First-principles data

With rev-vdW-DF2, we obtain for AlH(CH3)2 adsorbed on Al/Sc-terminated Al3Sc(111) precovered with 16.4 Al per nm² (1.16 nm² cell) (remark: the surface itself rearranges; the layer rearranges into a lower form than its reference; an adsorbed state may be short-lived) a net Bader charge on the adsorbate of -0.22 e, a work function change on adsorption of 0.15 eV and a highest harmonic wavenumber of the adsorbate of 3002 cm-1.
With rev-vdW-DF2, we obtain for adsorbed Rh(CO)₃ on Rh(111) with preadsorbed CO at 4.0 per nm² (slab area 1.01 × 10⁻¹⁴ cm² per cell) a net Bader charge on the adsorbate of -0.35 e, a work function change on adsorption of -0.07 eV and a highest harmonic wavenumber of the adsorbate of 1836 cm-1.